Simulation summary

Compound, Case, Functional, Remark, Result
second intermediate along the pathway by which HBr breaks the In–As bond of In(OH)2(H2O)-AsH2 (a cluster representing InAs) in water, "3 further explicit waters, etchant at 1 mol/L, its parts already together, a path on which the metal first binds the new group; at this point: with the bond whole and a new group other than water on the metal", B3LYP-D4/C-PCM, -, In-As distance (bond to the leaving group) 2.667 Å; In-Br distance (new bond) 2.668 Å; angle between the new bond and the bond to the leaving group 99 degrees
the intermediate in the aqueous cleavage of the In-As bond of InCl2(H2O)-AsH2 (a cluster model of InAs) by water, "3 further explicit waters, in pure water, hydrolysis; at this point: with the bond whole and no new group other than water on the metal", B3LYP-D4/C-PCM, -, In-As distance (bond to the leaving group) 2.776 Å
the first transition state in the aqueous oxidation of the In-As bond of InCl2(H2O)-AsH2 (a cluster model of InAs) by H2O2, "3 further explicit waters, etchant at 1 mol/L, multistep oxidation; at this point: As-O forms, O-O breaks and 3 H transfers", B3LYP-D4/C-PCM, -, In-As distance (bond to the leaving group) 2.592 Å; magnitude of the imaginary frequency 542 cm-1
"first TS of the aqueous In(OH)2(H2O)-AsH2 + H2SO4 reaction (In-As bond breaking, cluster model of InAs)", "3 further explicit waters, etchant at 1 mol/L, its parts already together, a path on which the metal first binds the new group; at this point: In-O forms", B3LYP-D4/C-PCM, a structure keeps a stray imaginary mode, In-As distance (bond to the leaving group) 2.571 Å; magnitude of the imaginary frequency 70 cm-1; In-O distance (forming bond) 2.952 Å; angle between the forming bond and the bond to the leaving group 100 degrees
first intermediate in the aqueous oxidation of the In-As bond of In(OH)2(H2O)-AsH2 (a cluster model of InAs) by H2O2 with H3O⁺, "3 further explicit waters, etchant at 1 mol/L, its parts already together, multistep oxidation; at this point: with the bond whole and no new group other than water on the metal after the oxidant has split", B3LYP-D4/C-PCM, -, In-As distance (bond to the leaving group) 2.615 Å
second transition state for In–As bond cleavage in In(OH)2(H2O)-AsH2 (InAs cluster model) by HF in aqueous solution, "3 further explicit waters, etchant at 1 mol/L, a path on which the metal first binds the new group; at this point: 3 H transfers", B3LYP-D4/C-PCM, -, In-As distance (bond to the leaving group) 2.607 Å; magnitude of the imaginary frequency 1096 cm-1